W₂MoS₃Se₃ (Cm)
functional: PBE+D3(BJ)
E_form: -0.77 eV atom⁻¹

BaClBr (P4/nmm), (100) surface, 4.9 Å film
functional: GGA-PBEsol
electron affinity: 2.58 eV